Computed values

crystal; symmetry; system; functional; result
Rb₂Cu₂SeTe; P6̄m2, #187; -; PBEsol; formation energy from the elements -0.57 eV per atom
LaGeN₂F; Cmcm, #63; -2.4% [100] uniaxial strain; HSE06; computed bandgap energy 2.65 eV